Calculated properties

Calculations on an O atom (bonded to 3 In and 1 Zn; 3.42 Å from the defect) at an O vacancy (charge 0; the missing O was bonded to 4 In; nearest metals In at 2.0 Å, In at 2.0 Å, In at 2.5 Å, In at 2.6 Å and In at 3.3 Å) in amorphous In-Zn oxide (In:Zn = 2:1) with r2SCAN (remark: not checked against measurements; a learned potential made the glass; it may ionize in a larger cell; includes a lasting rearrangement of the glass; with the core hole its sign may differ) yield an initial-state contribution to the O 1s binding energy shift from the average over O atoms in the defect-free film of 0.17 eV and a change in the atom's initial-state O 1s binding energy on introducing the defect of 0.20 eV.